When rhombohedral barium bismuth aluminum oxide (BaBi$_{2}$Al$_{2}$O$_{7}$) (R32) (-1% uniaxial strain along [0001]) is calculated with SevenNet-0 (machine-learned potential), the total energy per atom referenced to zero strain is 0.383 meV atom⁻¹ and the σ (uniaxial, tension positive) is -0.665 GPa.

When Al$_{2}$ZnO$_{4}$ spinel (-1% uniaxial strain along [110]) is calculated with rigid-ion Morse (force field), the total energy per atom referenced to zero strain is 0.720 meV atom⁻¹ and the σ (uniaxial, tension positive) is -2.511 GPa.

We ran DD-r²SCANH on monoclinic C$_{6}$Cl$_{2}$N$_{2}$S$_{4}$ (P2$_{1}$/c) (at 2 GPa) and found that its computed band gap is 1.36 eV.

When X2-Y2SiO5 (C2/c) (+1% biaxial strain in the (010) plane) is calculated with r2SCAN, the maximum distance from Si to its first-shell neighbors is 1.647 Å and the strain along the (010) plane normal is -0.460 %.

When tetragonal Co-Ni compound Co$_{5}$Ni$_{3}$ (I-4m2) is calculated with MACE-MPA-0 (machine-learned potential), the lowest optical phonon frequency at Γ (imaginary shown as negative) is 151.3 cm⁻¹.

When trigonal V-Os compound V$_{2}$Os (P-3m1) is calculated with PBEsol, the ΔH$_{f}$ is -0.31 eV per atom.

We ran HISS on Co3NiAl2 (Cm) and found that its density of states N(E) averaged over approximately E$_{F}$ ± 0.2 eV is 0.214 states/eV per atom, its spin polarisation near the Fermi level is -3.35 % and its maximum local spin moment is 1.852 Bohr magnetons.

When rhombohedral Ta-Mo compound Ta$_{7}$Mo (R-3m) is calculated with HSE06, the computed band gap is 0.00 eV.

When trigonal tin magnesium sulfide (SnMg$_{2}$S$_{3}$) (P3m1) is calculated with vdW-DF, the volume per atom is 27.7 Å³/atom.

When monoclinic lithium sodium bismuth selenide (LiNaBi$_{2}$Se$_{4}$) (P2/m) is calculated with r2SCAN, the volume per atom is 25.6 Å³/atom.

We ran r²SCAN+rVV10 on orthorhombic SnNi$_{10}$SiSe$_{4}$ (Cmmm) and found that its volume per atom is 14.6 Å³/atom.

We ran PBEsol on tetragonal Pd-Ni-Ag compound Pd$_{9}$NiAg$_{2}$ (P4/mmm) and found that its volume per atom is 14.5 Å³/atom.

We ran rev-vdW-DF2 on trigonal Hf$_{3}$S$_{2}$Se$_{2}$Te$_{2}$ (P3m1) (+1.8% shear strain between [1-100] and [0001]) and found that its density of states N(E) averaged over approximately E$_{F}$ ± 0.2 eV is 0.244 states/eV per atom, its total energy per atom referenced to zero strain is 0.281 meV atom⁻¹ and its τ$_{shear}$ is 0.193 GPa.

When Ti2CoAu (P4/mmm) is calculated with PBEsol+SOC, the magnetic moment per atom is 0.17 μB/atom.

We ran HSE03 on rhombohedral ordered TiGa$_{0.5}$Al$_{1.5}$ (R-3m) and found that its volume per atom is 15.6 Å³/atom.

We ran PBEsol on CrFe2Te4 (C2/m) and found that its ρ is 8.169 g/cm³, its average distance from each atom to its closest neighbor is 2.557 Å, its a is 12.46 Å, its cell parameter along the b axis is 3.876 Å, its unit cell dimension c is 6.690 Å and its β angle of the conventional unit cell is 122.0 °.

We ran PBEsol on rhombohedral nickel silver manganese oxide (NiAg$_{2}$Mn$_{2}$O$_{6}$) (R3) and found that its effective mass of electrons is 1.25 m_e.

We ran vdW-DF3-opt1 on cubic beryllium mercury sulfide (BeHg$_{3}$S$_{4}$) (P-43m) (+1.2% biaxial strain in the (001) plane) (remark: doubtful: the gap is so narrow that the bands may be inverted) and found that its effective mass of electrons is 0.06 m_e.

We ran LDA on hexagonal TaB$_{2}$ and found that its density of states N(E) averaged over approximately E$_{F}$ ± 0.2 eV is 0.328 states/eV per atom and its avg. Fermi velocity v$_{F}$ is 8.825 10⁵ m/s.

We ran HSE06 on ZnO (P3m1) (+2.4% biaxial strain in the (0001) plane) and found that its computed band gap is 2.42 eV. When unstrained ZnO (wurtzite, P63mc) is measured, the band gap is 3.37 eV.

We ran BLYP on KCuS (Cmcm) and found that its effective mass of electrons is 0.18 m_e.

When trigonal GaInAsSb (P3m1) is calculated with LDA, the density of states N(E) averaged over approximately E$_{F}$ ± 0.2 eV is 0.118 states/eV per atom.

We ran r2SCAN on Sc4Ir3 (R-3m) (+1% uniaxial strain along [11-20]) and found that its density of states N(E) averaged over approximately E$_{F}$ ± 0.2 eV is 0.585 states/eV per atom, its total energy per atom referenced to zero strain is 0.782 meV atom⁻¹ and its σ (uniaxial, tension positive) is 1.312 GPa.

When orthorhombic HfSiO$_{4}$ (Cmmm) (-1.2% biaxial strain in the (010) plane) is calculated with HSE06, the maximum distance from Hf to its first-shell neighbors is 2.091 Å and the strain along the (010) plane normal is 0.196 %.

We ran r2SCAN on rhombohedral lead strontium telluride (Pb$_{4}$SrTe$_{5}$) (R-3m) (-0.8% biaxial strain in the (0001) plane) and found that its volume per atom is 35.3 Å³/atom.

We ran DD-r²SCANH on trigonal barium hafnium manganese oxide (Ba$_{3}$HfMn$_{2}$O$_{9}$) (P-3m1) (+4.5% shear strain between [0001] and [11-20]) and found that its magnetic moment per atom is 0.00 μB/atom.

When LiAgSn2Te2F2 (P-4m2) is calculated with HSE06, the computed band gap is 1.15 eV.

When Mg6BiSbN (F-43m) (+2% biaxial strain in the (001) plane) is calculated with PBEsol, the computed band gap is 0.00 eV.

When orthorhombic Ta-Mo-W-Co compound Ta$_{6}$MoW$_{4}$Co (Imm2) is calculated with BEEF-vdW, the density of states N(E) averaged over approximately E$_{F}$ ± 0.4 eV is 0.696 states/eV per atom.

We ran rev-vdW-DF2 on NbW3SSe7 (P3m1) and found that its density of states N(E) averaged over approximately E$_{F}$ ± 0.4 eV is 0.249 states/eV per atom.

We ran r2SCAN on Cs4Ca2Cl4IBr3 (Amm2) (+0.5% uniaxial strain along [010]) and found that its effective mass of electrons is 0.38 m_e.

When orthorhombic yttrium scandium gallium nitride (YScGaN$_{3}$) (Imm2) is calculated with r²SCAN+rVV10, the hole conductivity effective mass (directional harmonic mean) is 0.495 m_e.